Simulation summary

[SevenNet-l3i5 (machine-learned potential)] wurtzite CdO [P63mc], neutral O interstitial, under -1% of biaxial strain in the (0001) plane, 36-atom cell, Cd-rich: E_form = 3.5 eV
[PBEsol] LaP2Ru2 [I4/mmm]: density of states within about 0.2 eV of the Fermi energy = 0.494 states/eV per atom